| Crystal | Symmetry | Case | Method | Remark | Top optical phonon [cm⁻¹] |
|---|---|---|---|---|---|
| SnSi3 | R-3m | - | DFT (PBEsol) | without LO-TO splitting | 476 |
| NaH3N3C3O3Cl | R3m, #160 | -0.75% biaxial strain in the (0001) plane | DFT (r2SCAN) | without LO-TO splitting | 3291 |
| ZnHg2MgTe4 | Pmm2, #25 | - | MACE-MPA-0 (machine-learned potential) | without LO-TO splitting | 225 |
| PbZnCa | P6_3mc, #186 | at 0.5 GPa | DFT-LDA | without LO-TO splitting | 224 |
| NiTi | P21/m | -1% uniaxial strain along [100] | DFT (PBEsol) | without LO-TO splitting | 253 |
| CuCN | R3m, #160 | on the lattice of AgCN | PET-MAD-S 1.6+D3(BJ) (machine-learned potential) | doubtful: it relaxed to a cell whose proportions differ from the given one's by over 8%; without LO-TO splitting | 2021 |
| BiAgOSe | P4/nmm, #129 | -3% biaxial strain in the (110) plane | DFT-LDA | without LO-TO splitting | 454 |
| VNb2HfC4 | I4/mmm, #139 | - | DFT (PBEsol) | without LO-TO splitting | 660 |
| ZnFr2F5 | P4/mmm, #123 | -2% uniaxial strain along [110] | DFT (PBEsol) | without LO-TO splitting | 460 |
| TaZr4HfN6 | P3m1, #156 | - | PET-MAD-S 1.6 (machine-learned potential) | without LO-TO splitting | 679 |
| CdLiKS2 | P3m1, #156 | - | PET-MAD-S 1.6 (machine-learned potential) | without LO-TO splitting | 325 |
| Ga5P4Sb | Imm2, #44 | -0.5% biaxial strain in the (100) plane | GFN1-xTB (tight binding) | without LO-TO splitting | 343 |
| Ti5Rh3 | Im-3m | - | DFT (PBEsol) | without LO-TO splitting | 285 |
| NiCuIr2 | I-4m2, #119 | - | DFT (r2SCAN) | without LO-TO splitting | 241 |
| Y6SbAs3Se2 | C2, #5 | - | PET-OMAD-S (machine-learned potential) | without LO-TO splitting | 220 |
| W2TiMoTe8 | P-6m2 | -1.5% uniaxial strain along [11-20] | r2SCAN+rVV10 | without LO-TO splitting | 296 |
| Mn3Si | P6_3/mmc, #194 | - | DFT (PBEsol) | not the ground state; without LO-TO splitting | 385 |
| ZrTi2Pt3Si3 | P3m1 | - | PET-OMat-S (machine-learned potential) | without LO-TO splitting | 333 |
| AuCa2Sr | P4mm, #99 | - | PET-OMat-S (machine-learned potential) | without LO-TO splitting | 155 |
| Hf2Se3Te | P3m1, #156 | - | r2SCAN+D3(BJ) | without LO-TO splitting | 223 |
| Zn3BiI3 | Pm | - | PET-OMAD-S (machine-learned potential) | without LO-TO splitting | 208 |
| CrB-type AlZr | Cmcm, #63 | - | PET-OMAD-S (machine-learned potential) | without LO-TO splitting | 381 |
| GaAgPd2 | P4/mmm, #123 | - | PET-OMat-S (machine-learned potential) | without LO-TO splitting | 204 |
| Ga4NAs3 | Amm2, #38 | on the lattice of Al4NAs3 | SevenNet-0 (machine-learned potential) | without LO-TO splitting | 370 |